Simulation summary

Within phonons alone in r2SCAN, at 300 K, orthorhombic LaIrCu in Imma, no. 74 is found to have an electronic mean free path ℓ at T = 300 K calculated with r²SCAN of 4.7 nm.

trigonal NiRh2Zn3 in P-3m1, no. 164 was studied in phonons alone in r2SCAN, at 300 K, where its electronic mean free path ℓ at T = 300 K calculated with r²SCAN equals 23.5 nm.

antiperovskite Ti3InC in Pm-3m, no. 221 was studied in phonons alone in r2SCAN, at 300 K, where its electronic mean free path ℓ at T = 300 K calculated with r²SCAN equals 4.0 nm.

Ca2GaSi3 in Imm2 was studied in phonons alone in r2SCAN, at 300 K, where its electronic mean free path ℓ at T = 300 K calculated with r²SCAN equals 6.3 nm.

Within phonons alone in r2SCAN, at 300 K, hexagonal Y2Rh9B6 in P6/mmm, no. 191 is found to have an electronic mean free path ℓ at T = 300 K calculated with r²SCAN of 23.1 nm.

hexagonal Ti2AlB2 in P-6m2, no. 187 was studied in phonons alone in r2SCAN, at 300 K, where its electronic mean free path ℓ at T = 300 K calculated with r²SCAN equals 12.9 nm.

monoclinic Hf5ZrN5 in C2/m, no. 12 was studied in phonons alone in r2SCAN, at 300 K, where its electronic mean free path ℓ at T = 300 K calculated with r²SCAN equals 5.3 nm.

orthorhombic Zr3Cu4Si4 in Immm, no. 71 was studied in phonons alone in r2SCAN, at 300 K, where its electronic mean free path ℓ at T = 300 K calculated with r²SCAN equals 4.6 nm.

Within phonons alone in r2SCAN, at 300 K, orthorhombic Sc3CO2 in Immm, no. 71 is found to have an electronic mean free path ℓ at T = 300 K calculated with r²SCAN of 12.0 nm.

orthorhombic Ir2HfSi in Cmcm, no. 63 was studied in phonons alone in r2SCAN, at 300 K, where its electronic mean free path ℓ at T = 300 K calculated with r²SCAN equals 3.4 nm.

tetragonal SmRuGe in P4/nmm, no. 129 was studied in phonons alone in r2SCAN, at 300 K, where its electronic mean free path ℓ at T = 300 K calculated with r²SCAN equals 3.1 nm.

Within phonons alone in r2SCAN, at 300 K, orthorhombic HfTi3N4 in Cmmm, no. 65 is found to have an electronic mean free path ℓ at T = 300 K calculated with r²SCAN of 3.2 nm.

Within phonons alone in r2SCAN, at 300 K, Ta4SiC2 in Cmcm is found to have an electronic mean free path ℓ at T = 300 K calculated with r²SCAN of 4.4 nm.

Within phonons alone in r2SCAN, at 300 K, rhombohedral InSnTe2 in R-3m, no. 166 is found to have an electronic mean free path ℓ at T = 300 K calculated with r²SCAN of 3.5 nm.

orthorhombic Ti2NbSnN in Cmcm, no. 63 was studied in phonons alone in r2SCAN, at 300 K, where its electronic mean free path ℓ at T = 300 K calculated with r²SCAN equals 3.6 nm.

Within phonons alone in r2SCAN, at 300 K, orthorhombic Cu4Se5S in Pmmn, no. 59 is found to have an electronic mean free path ℓ at T = 300 K calculated with r²SCAN of 2.2 nm.

rhombohedral Zr2Ta2C3 in R-3m, no. 166 was studied in phonons alone in r2SCAN, at 300 K, where its electronic mean free path ℓ at T = 300 K calculated with r²SCAN equals 11.2 nm.

Within phonons alone in r2SCAN, at 300 K, monoclinic RhPd3Sb8 in P2/m, no. 10 is found to have an electronic mean free path ℓ at T = 300 K calculated with r²SCAN of 13.1 nm.

Within phonons alone in r2SCAN, at 300 K, TbZrPt6 in Fm-3m is found to have an electronic mean free path ℓ at T = 300 K calculated with r²SCAN of 24.5 nm.

Within phonons alone in r2SCAN, at 300 K, monoclinic Sc6AsS3 in P2_1/m, no. 11 is found to have an electronic mean free path ℓ at T = 300 K calculated with r²SCAN of 2.7 nm.

monoclinic Sc5AsSe5 in C2/m, no. 12 was studied in phonons alone in r2SCAN, at 300 K, where its electronic mean free path ℓ at T = 300 K calculated with r²SCAN equals 8.4 nm.

Within phonons alone in r2SCAN, at 300 K, monoclinic Sc2Zr3N4 in C2/m, no. 12 is found to have an electronic mean free path ℓ at T = 300 K calculated with r²SCAN of 5.9 nm.

Within phonons alone in r2SCAN, at 300 K, Ti2N2F in I4/mmm is found to have an electronic mean free path ℓ at T = 300 K calculated with r²SCAN of 3.3 nm.

Within phonons alone in r2SCAN, at 300 K, orthorhombic YIrSi in Pnma, no. 62 is found to have an electronic mean free path ℓ at T = 300 K calculated with r²SCAN of 6.1 nm.